| Formula | Space group | Functional | ΔE_mix vs. Pm-3m CsCl and Pm-3m CsBr [meV atom⁻¹] |
|---|---|---|---|
| Cs2BrCl | P4/mmm | PET-OMat-S (machine-learned potential) | 6.793 |